Computed values

| compound | symmetry | functional | remark | CdSnPAs–CdGePAs mixing energy (I212121 endmembers as reference) [meV/atom] |
|---|---|---|---|---|
| Cd2SnGeP2As2 | C2 | SCAN | doubtful: it includes the strain energy of another functional's geometry | 3.239 |